Within RPBE//rev-vdW-DF2, the reaction Rh(EtCp)(cod)* → Rh(cyclo[CH2CH2CHCHCH2CHCHCH])(EtCp)* + H* on Rh(211) precovered with 7.3 CO per nm² (1.78 nm² cell, cod: 1,5-cyclooctadiene) (remark: the saddle has no imaginary mode on a rigid slab; the reactant is unbound in this method, so this means little) is found to have a forward activation barrier from the adsorbed reactant of 1.39 eV.